{"formula": "AsOPdY", "sg": "P4/nmm, no. 129", "xc": "r²SCAN", "states at the Fermi level per eV per atom of its element (Y 4d)": 0.16, "states at the Fermi level per eV per atom of its element (Pd 4d)": 0.45, "states at the Fermi level per eV per atom of its element (As 4s)": 0.015, "states at the Fermi level per eV per atom of its element (As 4p)": 0.71, "states at the Fermi level per eV per atom of its element (O 2p)": 0.058}
{"formula": "Ca4Cu3Pd", "sg": "Pmm2, no. 25", "xc": "r²SCAN", "permittivity at 633 nm (ε1)": -8.8, "permittivity at 633 nm (ε2)": 13}
{"formula": "Ba2O6TiV", "sg": "I4/mmm, no. 139", "xc": "r2SCAN+U", "bulk modulus [GPa]": 164}
{"formula": "InIr2O6", "sg": "P2_1/m, no. 11", "xc": "r²SCAN", "mean electron effective mass [m_e]": 3.30}
{"formula": "Ga6Ta5V5", "sg": "Pm, no. 6", "xc": "r²SCAN", "mean Bader charge (Ta) [e]": 0.56, "mean Bader charge (V) [e]": 0.72, "mean Bader charge (Ga) [e]": -1.06}
{"formula": "Br9Nb2Rb5S4", "sg": "Immm, no. 71", "xc": "r2SCAN+rVV10", "distance to the next valence band [eV]": 0.76}
{"formula": "As2SSc6", "sg": "C2/m, no. 12", "xc": "r²SCAN", "elastic constant (C44) [GPa]": 68.5, "elastic constant (C55) [GPa]": 52.2, "elastic constant (C66) [GPa]": 75.2, "elastic constant (C15) [GPa]": -10.1, "elastic constant (C25) [GPa]": -6.8, "elastic constant (C35) [GPa]": 17.9}
{"formula": "Cs2LaNpSe4", "sg": "P-3m1, no. 164", "xc": "r2SCAN+rVV10", "mean Bader basin volume (Cs) [Å³]": 38.7, "mean Bader basin volume (La) [Å³]": 22.3, "mean Bader basin volume (Np) [Å³]": 23.1, "mean Bader basin volume (Se) [Å³]": 38.9}
{"formula": "H4O4P2Ra", "sg": "Ccce, no. 68", "xc": "r2SCAN+rVV10", "hole density of states mass [m_e]": 2.8, "effective density of valence states at 300 K [per cm³]": 1.2e+20, "distance to the next valence band [eV]": 0.04}
{"formula": "Al2Au8Ca", "sg": "C2/m, no. 12", "xc": "r²SCAN", "interband ε2 (0.5 eV)": 60, "interband ε2 (0.75 eV)": 65, "interband ε2 (1 eV)": 54, "interband ε2 (1.25 eV)": 36, "interband ε2 (1.5 eV)": 28, "interband ε2 (2 eV)": 19}
{"formula": "Ca2In2Mg2N", "sg": "I4_1/amd, no. 141", "xc": "r²SCAN", "mean Bader basin volume (Ca) [Å³]": 14.0, "mean Bader basin volume (Mg) [Å³]": 8.1, "mean Bader basin volume (In) [Å³]": 42.4, "mean Bader basin volume (N) [Å³]": 21.1}
{"formula": "Ag3As11", "sg": "Cm, no. 8", "xc": "r2SCAN+rVV10", "distance to the next valence band [eV]": 0.20}
{"formula": "(N2H6)Br2·2H2O", "sg": "P2_1/c, no. 14", "xc": "r2SCAN+rVV10", "electron density of states mass [m_e]": 0.66, "effective density of conduction states at 300 K [per cm³]": 1.3e+19, "distance to the next conduction band [eV]": 1.42, "hole mass [m_e]": 9.7, "hole density of states mass [m_e]": 12, "effective density of valence states at 300 K [per cm³]": 1.1e+21}
{"formula": "TlPuSn2Cl8", "sg": "P-1", "xc": "HSE06", "computed band gap [eV]": 3.28}
{"formula": "CTaZr", "sg": "Pmmn, no. 59", "xc": "r²SCAN", "elastic constant (C44) [GPa]": 56.3, "elastic constant (C55) [GPa]": 67.0, "elastic constant (C66) [GPa]": 116}
{"formula": "LaRhC2", "sg": "Amm2", "xc": "r²SCAN", "mean Bader basin volume (La) [Å³]": 19.6, "mean Bader basin volume (Rh) [Å³]": 18.4, "mean Bader basin volume (C) [Å³]": 11.1}